Calculated properties

## CoTh₂Si₃ (P6/mmm)
r²SCAN results
net spin moment: 0.00 μB/atom